We ran DFT (r2SCAN) on Sc12AlSe16 (I-43m) and found that its compression modulus is 70 GPa.